Computed values

[transition-state theory on r²SCAN+rVV10 (no better than guessing on published processes)] clean cobalt (0001) versus OH-terminated amorphous SiO2 (4.1 OH/nm²), initial uptake of tetrakis(dimethylamido)molybdenum with no inhibitor, precursor partial pressure 10 Pa (remark: this method missed its lab check on sticking probabilities; first steps on ideal surfaces, not a film's selectivity; one patch of a glass that a learned potential made; the slab has a lower form; this approach missed its lab check on selectivity; uptake on Co(0001) may be too high; uptake on SiO2 may be too high): log10 of the relative uptake rate on Co(0001) versus SiO2 at 150 °C = 0.0, log10 of the relative uptake rate on Co(0001) versus SiO2 at 250 °C = 0.0, log10 of the relative uptake rate on Co(0001) versus SiO2 at 350 °C = 0.0